DFT results

Compound & System & Functional & Remark & out-of-plane polar shift between the cation and anion sublattices at cation layer 1 [angstrom] & out-of-plane polar shift between the cation and anion sublattices at cation layer 2 [angstrom] & out-of-plane polar shift between the cation and anion sublattices at cation layer 3 [angstrom] & out-of-plane polar shift between the cation and anion sublattices at cation layer 4 [angstrom] & out-of-plane polar shift between the cation and anion sublattices at cation layer 5 [angstrom] & out-of-plane polar shift between the cation and anion sublattices at cation layer 6 [angstrom] \\
\hline
zero-bias junction of FE Hf$_{0.5}$Zr$_{0.5}$O$_2$(001) (Pca2_1) with Ti-terminated TiN(111) on both sides & 8 cation planes thick, ordered alloy, rock-salt TiN strained to fit the film, abrupt single-domain model, polarization counted from cubic fluorite, with Nb in place of all the outermost cations and 1/2 O added for each outermost cation at its top interface, polarized away from the top interface, planes counted from the interface that the polarization points away from & r2SCAN+rVV10 & not checked against measurements; the film became distorted at an interface & 0.16 & 0.22 & 0.23 & 0.23 & 0.23 & 0.23 \\
short-circuited Pt(111)/wurtzite Al$_{0.67}$Sc$_{0.33}$N(0001)/Pt(111) capacitor & 8 cation planes thick, ordered alloy with zigzag chains of the rarer cation, fcc Pt strained to fit the film, abrupt single-domain model, with Ru in place of the metal of the electrode's first plane at its top interface, polarized away from the top interface, planes counted from the interface that the polarization points away from & r2SCAN+rVV10 & not checked against measurements; an electrode reconstructed & 0.49 & 0.52 & 0.52 & 0.53 & 0.52 & 0.52 \\